{"formula": "InGaZnO4 (amorphous, low density, 5.53 g/cm³)", "case": "O atom (neighbours In at 2.15 Å (which has 6 O), In at 2.18 Å (5 O), In at 2.21 Å (5 O), In at 2.26 Å (5 O), Zn at 2.47 Å (4 O); 2.55 Å from the defect) at interstitial H (charge -1; as H on metal; nearest metals Zn at 1.7 Å, In at 1.9 Å, Zn at 2.9 Å, In at 2.9 Å and In at 3.4 Å)", "xc": "LAK ΔSCF on r2SCAN geometries", "remark": "not checked against measurements; a learned potential made the glass; usually not the lowest form at this charge; without the cell's charged background, about 0.2 eV higher per unit of positive charge", "core-level O 1s binding-energy shift (relative to its element's mean in the defect-free film) [eV]": -1.12}
{"formula": "(101)-oriented α-cristobalite SiO2 with a single-silanol surface concentration of 4.9 × 10¹⁴ cm⁻²", "case": "O atom (in C2H7OSi; bonded to H and Si; accepting an H bond from O, donating an H bond to O) of the adsorbed product of the step O-SiMe2(NMe2)* + H2O → O-SiMe2(OH)* + HNMe2 (earlier: SiMe2(NMe2)2 binds at O-H and loses NMe2 as HNMe2), adsorbate coverage of 0.61 per nm²", "xc": "HSE06 ΔSCF on r2SCAN+rVV10 geometries", "remark": "not checked against measurements; the product may have lower forms", "core-level O 1s binding-energy shift (relative to O bonded to 2 H in gaseous H2O) [eV]": -1.86}